gaseous NbCl5(OMe2)⁺, doublet, cation of: pentachloro(dimethyl ether)niobium by ωB97X-D3(BJ) -> largest Cl–Nb–O bond angle 174 deg